[HSE] R-Nb2O5 (space group C2/m), +1% biaxial strain in the (010) plane: electron effective mass m* = 0.67 mₑ; vs observed: unstrained Nb2O5 (phase not stated): electron mass = 3 m_e (density-of-states)
[GGA-PBEsol] BaHgNaSb (space group F-43m): electron effective mass m* = 0.18 mₑ
[TASK] C4H6N2O4 (space group P-1), at 2 GPa (remark: doubtful): electron effective mass m* = 4.24 mₑ
[r²SCAN] Ga₂N₇Sc₃Y₂ (space group R3m), -1.2% biaxial strain in the (0001) plane: electron effective mass m* = 0.38 mₑ